As measured, Fe3Al (Fm-3m) has an ordered moment of 1.46 μB (D03, for Fe, 298 K, A site, neutron diffraction).
Task: estimate the MS-PBEl result for Fe3Al [Fm-3m].
Answer: density of states N(E) averaged over approximately EF ± 0.4 eV 0.896 states/eV per atom, spin polarization around the Fermi energy -50.62 % and largest local magnetic moment (spin contribution) 2.396 μ_B

Task: estimate the vdW-DF2 result for tetragonal Hf3Zn2(110) [P4/mmm] (9.1 Å film) (remark: doubtful: it includes the strain energy of another functional's geometry).
Answer: γ_surf 1.39 J m⁻²